Compound, Symmetry, Case, Theory, Remark, Result
Cd4SeO3, P-43m, -, PBEsol+D3, -, ΔEf -0.8 eV per atom
TiWS2Te2, P-6m2, -, r²SCAN+rVV10, -, unit-cell parameter a 3.441 Å; c-axis length 13.02 Å; density 6.854 g cm⁻³; ⟨dNN⟩ 2.591 Å
CdHg2ZnTeS3, Amm2, +6.75% shear strain between [010] and [001], DFT-PBEsol, without LO-TO splitting, highest Γ-point phonon frequency 289 cm^-1
BeZn4S3Te2, R3m, -, r²SCAN+D3(BJ)-ATM, -, orientationally averaged effective hole mass (harmonic average) 0.329 m_e